| crystal | symmetry | system | theory | specific surface energy [J m⁻²] |
|---|---|---|---|---|
| rhombohedral MgLiF3(11-20) slab | R3c, #161 | - | r2SCAN | 0.9 |
| monoclinic CdI(111) slab | C2/m, #12 | - | r2SCAN+D4 | 0.1 |
| tetragonal FeY2(100) slab | I4/mcm, #140 | treated as non-magnetic | PBE | 0.7 |
| AuCu3-type Sn3Th(221) slab | Pm-3m, #221 | - | PBE | 0.7 |